First-principles data

eta-OPd₂Zr₄, wavelength: 633, thickness: 10 by PBEsol => yellowness b* -2, chroma C* 5, share of sunlight that a flat surface absorbs 45 %, transmittance of daylight through a film 10 nm thick 31 %, width of the hyperbolic range of photon energy 0.00 eV, contrast of the reflectance between polarisations at 633 nm 0 points
orthorhombic Dy₆Si₂Tl in Immm by r2SCAN (remark: 4f moments left out) => net magnetic moment 0.04 μB/atom
orthorhombic InScTe₃ in Cmc2₁ by HSE06 => computed least direct gap 1.43 eV, computed band gap with spin-orbit coupling 1.02 eV, density 5.12 g/cm³, energy above competing phases 12 meV/atom
Tb2Fe5Co12 in R-3m by r2SCAN => volume 12.9 Å³/atom
rhombohedral O₃TiV in R3c by r2SCAN+U => computed band gap 0.78 eV
Co2GaGe in Fm-3m by r2SCAN => shear modulus 56 GPa, Young's modulus 152 GPa
monoclinic SSe₂Y₆ in P2₁/c, (10-3)-oriented surface by r2SCAN => surface energy 0.92 J/m2
orthorhombic Cd₃Ho₂Ni₂ in Cmmm by r2SCAN => bulk modulus 72 GPa